First-principles data

- NaSrAuHgAs2 (Pmma): PBEsol magnetic moment 0.00 μ_B/atom
- Co2NbMoS6 (C2/m): r2SCAN+rVV10 magnetic moment 0.00 μ_B/atom
- Cu2RhTiO6 (Pnn2): r²SCAN (remark: the magnetic order is undecided) magnetic moment 0.00 μ_B/atom
- Cr5B4 (Pmmn): r²SCAN magnetic moment 0.00 μ_B/atom